Computed values

When Cd2Hg2ZnS5 (I-4m2) is calculated with DFT (PBEsol), the enthalpy of formation is -0.5 eV per atom.